First-principles data

crystal & space group & theory & result \\
\hline
BiGaSnTe & R3m & DFT (LDA) & second-order elastic constant C33 52.09 GPa; second-order elastic constant C44 10.61 GPa; Poisson's ratio ν_H in the Hill approximation 0.312 \\
barium iron phosphide (BaFeP) & P4/nmm, tetragonal & DFT-PBEsol & second-order elastic constant C33 38.43 GPa; second-order elastic constant C44 2.96 GPa; Poisson's ratio ν_H in the Hill approximation 0.291 \\
Hf5MoFe4 & P4/mmm & DFT-PBEsol & second-order elastic constant C33 330.0 GPa; second-order elastic constant C44 68.05 GPa; Poisson's ratio ν_H in the Hill approximation 0.310; longitudinal sound velocity v_l (polycrystalline) 4.725 km/s; transverse acoustic velocity v_T in polycrystalline form 2.478 km/s; Debye temperature derived from elastic moduli 331.2 K \\
ZrAuIn intermetallic & P63mc, hexagonal & DFT-PBEsol & second-order elastic constant C33 128.7 GPa; second-order elastic constant C44 59.40 GPa; Poisson's ratio ν_H in the Hill approximation 0.294; longitudinal sound velocity v_l (polycrystalline) 4.115 km/s; transverse acoustic velocity v_T in polycrystalline form 2.224 km/s; Debye temperature derived from elastic moduli 270.5 K \\
NbPt3Al2 intermetallic & P4/mmm, tetragonal & DFT-PBEsol & second-order elastic constant C33 296.8 GPa; second-order elastic constant C44 99.42 GPa; Poisson's ratio ν_H in the Hill approximation 0.339; longitudinal sound velocity v_l (polycrystalline) 4.892 km/s; transverse acoustic velocity v_T in polycrystalline form 2.415 km/s; Debye temperature derived from elastic moduli 329.1 K \\
calcium nickel silver germanide (CaNiAgGe) & P4/nmm, tetragonal & DFT-PBEsol & second-order elastic constant C33 60.18 GPa; second-order elastic constant C44 9.07 GPa; Poisson's ratio ν_H in the Hill approximation 0.375; longitudinal sound velocity v_l (polycrystalline) 3.611 km/s; transverse acoustic velocity v_T in polycrystalline form 1.615 km/s; Debye temperature derived from elastic moduli 202.9 K \\
titanium gallium carbide (Ti6GaC) & R-3, rhombohedral & DFT-PBEsol & second-order elastic constant C33 242.3 GPa; second-order elastic constant C44 54.80 GPa; Poisson's ratio ν_H in the Hill approximation 0.306; longitudinal sound velocity v_l (polycrystalline) 6.333 km/s; transverse acoustic velocity v_T in polycrystalline form 3.347 km/s; Debye temperature derived from elastic moduli 450.7 K \\
TaRu3Al2 intermetallic & P4/mmm, tetragonal & DFT-PBEsol & second-order elastic constant C33 406.4 GPa; second-order elastic constant C44 108.0 GPa; Poisson's ratio ν_H in the Hill approximation 0.277; longitudinal sound velocity v_l (polycrystalline) 6.152 km/s; transverse acoustic velocity v_T in polycrystalline form 3.415 km/s; Debye temperature derived from elastic moduli 469.6 K \\
niobium nickel phosphide (NbNi4P2) & P42/mnm, tetragonal & DFT-PBEsol & second-order elastic constant C33 346.7 GPa; second-order elastic constant C44 116.2 GPa; Poisson's ratio ν_H in the Hill approximation 0.320; longitudinal sound velocity v_l (polycrystalline) 6.755 km/s; transverse acoustic velocity v_T in polycrystalline form 3.478 km/s; Debye temperature derived from elastic moduli 514.4 K \\
cesium scandium sulfide (CsScS2) & P63/mmc, hexagonal & DFT-PBEsol & second-order elastic constant C33 110.6 GPa; second-order elastic constant C44 29.65 GPa; Poisson's ratio ν_H in the Hill approximation 0.248; longitudinal sound velocity v_l (polycrystalline) 4.762 km/s; transverse acoustic velocity v_T in polycrystalline form 2.756 km/s; Debye temperature derived from elastic moduli 312.3 K \\
Cu2HgSiS4 & I-42m, tetragonal & DFT-PBEsol & second-order elastic constant C33 104.9 GPa; second-order elastic constant C44 39.40 GPa; ω_max(Γ) of the simulation cell 500.0 1/cm; Poisson's ratio ν_H in the Hill approximation 0.340; longitudinal sound velocity v_l (polycrystalline) 4.837 km/s; transverse acoustic velocity v_T in polycrystalline form 2.379 km/s \\
titanium copper antimonide (TiCuSb) & I4/mmm, tetragonal & DFT-PBEsol & second-order elastic constant C33 213.7 GPa; second-order elastic constant C44 34.85 GPa; Poisson's ratio ν_H in the Hill approximation 0.318; longitudinal sound velocity v_l (polycrystalline) 4.973 km/s; transverse acoustic velocity v_T in polycrystalline form 2.570 km/s; Debye temperature derived from elastic moduli 334.4 K \\
Rb2NaP & P63/mmc & BLYP & second-order elastic constant C33 11.69 GPa; second-order elastic constant C44 8.92 GPa; Poisson's ratio ν_H in the Hill approximation 0.275; longitudinal sound velocity v_l (polycrystalline) 2.971 km/s; transverse acoustic velocity v_T in polycrystalline form 1.655 km/s; Debye temperature derived from elastic moduli 164.2 K \\
yttrium hafnium phosphide (Y2HfP3) & I4/mmm, tetragonal & DFT-PBEsol & second-order elastic constant C33 280.3 GPa; second-order elastic constant C44 53.03 GPa; Poisson's ratio ν_H in the Hill approximation 0.226; longitudinal sound velocity v_l (polycrystalline) 5.824 km/s; transverse acoustic velocity v_T in polycrystalline form 3.466 km/s; Debye temperature derived from elastic moduli 419.4 K \\
iron aluminum germanide (FeAl6Ge2) & P-62m, hexagonal & DFT-PBEsol & second-order elastic constant C33 150.6 GPa; second-order elastic constant C44 50.26 GPa; Poisson's ratio ν_H in the Hill approximation 0.262; longitudinal sound velocity v_l (polycrystalline) 6.204 km/s; transverse acoustic velocity v_T in polycrystalline form 3.522 km/s; Debye temperature derived from elastic moduli 465.3 K \\
calcium ruthenium nickel silicide (CaRuNiSi2) & I-4m2, tetragonal & DFT-PBEsol & second-order elastic constant C33 196.0 GPa; second-order elastic constant C44 81.53 GPa; Poisson's ratio ν_H in the Hill approximation 0.242; longitudinal sound velocity v_l (polycrystalline) 6.554 km/s; transverse acoustic velocity v_T in polycrystalline form 3.824 km/s; Debye temperature derived from elastic moduli 505.1 K \\
rubidium yttrium thallium iodide (RbYTl2I6) & R3, rhombohedral & DFT (r2SCAN) & second-order elastic constant C33 11.64 GPa; second-order elastic constant C44 4.90 GPa; Poisson's ratio ν_H in the Hill approximation 0.393; longitudinal sound velocity v_l (polycrystalline) 1.833 km/s; transverse acoustic velocity v_T in polycrystalline form 0.770 km/s; Debye temperature derived from elastic moduli 70.93 K \\
ZrTi3Mn2 & P4/mmm & DFT (r2SCAN) & second-order elastic constant C33 195.8 GPa; second-order elastic constant C44 34.20 GPa; Poisson's ratio ν_H in the Hill approximation 0.343; longitudinal sound velocity v_l (polycrystalline) 5.759 km/s; transverse acoustic velocity v_T in polycrystalline form 2.817 km/s; Debye temperature derived from elastic moduli 378.2 K \\
barium rhodium boride (BaRhB) & P4/nmm, tetragonal & DFT-PBEsol & second-order elastic constant C33 38.30 GPa; second-order elastic constant C44 3.22 GPa; Poisson's ratio ν_H in the Hill approximation 0.284 \\
YZn2Al2 intermetallic & I4/mmm, tetragonal & DFT-PBEsol & second-order elastic constant C33 142.9 GPa; second-order elastic constant C44 65.88 GPa; Poisson's ratio ν_H in the Hill approximation 0.242 \\
Nb2V3Al intermetallic & P63/mmc, hexagonal & DFT-PBEsol & second-order elastic constant C33 331.6 GPa; second-order elastic constant C44 65.67 GPa; Poisson's ratio ν_H in the Hill approximation 0.359; longitudinal sound velocity v_l (polycrystalline) 6.160 km/s; transverse acoustic velocity v_T in polycrystalline form 2.890 km/s; Debye temperature derived from elastic moduli 394.1 K \\
HfAg4Zn5 intermetallic & P4/mmm, tetragonal & DFT-PBEsol & second-order elastic constant C33 133.0 GPa; second-order elastic constant C44 73.94 GPa; Poisson's ratio ν_H in the Hill approximation 0.352; longitudinal sound velocity v_l (polycrystalline) 4.106 km/s; transverse acoustic velocity v_T in polycrystalline form 1.964 km/s; Debye temperature derived from elastic moduli 263.3 K \\
CdBeHg2Te4 & I-42m & DFT-PBEsol & second-order elastic constant C33 59.07 GPa; second-order elastic constant C44 25.07 GPa; ω_max(Γ) of the simulation cell 425.3 1/cm; mixing energy relative to CdHg3Te4 and CdBe3Te4 in the I-42m structure 5.037 meV per atom; Poisson's ratio ν_H in the Hill approximation 0.325; longitudinal sound velocity v_l (polycrystalline) 3.176 km/s \\
magnesium boride (Mg2B) & P-3m1, trigonal & DFT (r2SCAN) & second-order elastic constant C33 109.5 GPa; second-order elastic constant C44 23.08 GPa; Poisson's ratio ν_H in the Hill approximation 0.232; longitudinal sound velocity v_l (polycrystalline) 7.851 km/s; transverse acoustic velocity v_T in polycrystalline form 4.636 km/s; Debye temperature derived from elastic moduli 609.9 K \\
RuPt4Pd & P4/mmm & DFT-PBEsol & second-order elastic constant C33 379.1 GPa; second-order elastic constant C44 112.3 GPa; Poisson's ratio ν_H in the Hill approximation 0.335; longitudinal sound velocity v_l (polycrystalline) 4.747 km/s; transverse acoustic velocity v_T in polycrystalline form 2.365 km/s; Debye temperature derived from elastic moduli 323.1 K \\
CaCo2Sn2 intermetallic & I4/mmm, tetragonal & DFT-PBEsol & second-order elastic constant C33 139.8 GPa; second-order elastic constant C44 33.50 GPa; Poisson's ratio ν_H in the Hill approximation 0.324; longitudinal sound velocity v_l (polycrystalline) 4.438 km/s; transverse acoustic velocity v_T in polycrystalline form 2.265 km/s; Debye temperature derived from elastic moduli 281.5 K \\
TiZnGa intermetallic & P63/mmc, hexagonal & DFT-PBEsol & second-order elastic constant C33 207.6 GPa; second-order elastic constant C44 95.99 GPa; Poisson's ratio ν_H in the Hill approximation 0.219; longitudinal sound velocity v_l (polycrystalline) 5.931 km/s; transverse acoustic velocity v_T in polycrystalline form 3.559 km/s; Debye temperature derived from elastic moduli 477.3 K \\
ordered ZrNi2In0.5Ga0.5 & P-3m1, trigonal & DFT-PBEsol & second-order elastic constant C33 240.3 GPa; second-order elastic constant C44 55.61 GPa; Poisson's ratio ν_H in the Hill approximation 0.330; longitudinal sound velocity v_l (polycrystalline) 5.371 km/s; transverse acoustic velocity v_T in polycrystalline form 2.706 km/s; Debye temperature derived from elastic moduli 367.1 K \\
Ru7Rh2Pt5 intermetallic & P3m1, trigonal & DFT-PBEsol & second-order elastic constant C33 483.9 GPa; second-order elastic constant C44 60.14 GPa; Poisson's ratio ν_H in the Hill approximation 0.348 \\
Co2Ga3 intermetallic & P-3m1, trigonal & DFT-PBEsol & second-order elastic constant C33 331.4 GPa; second-order elastic constant C44 66.27 GPa; Poisson's ratio ν_H in the Hill approximation 0.293 \\
Sc3Ir2Sn intermetallic & P4/mmm, tetragonal & DFT-PBEsol & second-order elastic constant C33 163.6 GPa; second-order elastic constant C44 43.70 GPa; Poisson's ratio ν_H in the Hill approximation 0.298; longitudinal sound velocity v_l (polycrystalline) 4.405 km/s; transverse acoustic velocity v_T in polycrystalline form 2.362 km/s; Debye temperature derived from elastic moduli 298.1 K \\
V-phase Sc2AlSi2 & - & DFT-PBEsol & second-order elastic constant C33 177.2 GPa; second-order elastic constant C44 104.3 GPa; Poisson's ratio ν_H in the Hill approximation 0.205; longitudinal sound velocity v_l (polycrystalline) 7.965 km/s; transverse acoustic velocity v_T in polycrystalline form 4.852 km/s; Debye temperature derived from elastic moduli 620.4 K \\